First-principles data

Calculations on Ba2SrMgSe4 [#10] with HSE06 hybrid DFT yield a mean separation ⟨d⟩ between selenium and its 6 closest neighbors of 3.140 Å.